Calculated properties

With r2SCAN meta-GGA, we obtain for an In atom (bonded to 5 O; to 4 O without the defect; 3.80 Å from the defect) at an O vacancy (charge +2; the missing O was bonded to 3 In; nearest metals In at 2.2 Å, In at 2.3 Å, In at 2.6 Å, Ga at 3.3 Å and Zn at 3.7 Å) in low-density non-crystalline InGaZnO$_4$ (mass density 4.75 g/cm³) (remark: such values missed their lab check, which had only other elements; a learned potential made the glass; includes a lasting rearrangement of the glass) a quadrupole coupling C_Q of ¹¹⁵In of 161 MHz and a field-gradient asymmetry η of 0.54. Calculations on an In atom (bonded to 5 O and 1 H; to 6 O without the defect; 2.00 Å from the defect) at an O vacancy holding two H (charge 0; as two H on metals; the missing O was bonded to 3 In and 1 Zn; nearest metals In at 2.1 Å, In at 2.1 Å, In at 2.1 Å, In at 3.3 Å and In at 3.8 Å) in amorphous In-Ga-Zn oxide (In:Ga:Zn = 4:1:1) with HSE06 on r2SCAN geometries (remark: such values missed their lab check, which had only other elements; a learned potential made the glass; includes a lasting rearrangement of the glass) yield a quadrupole coupling C_Q of ¹¹⁵In of -124 MHz.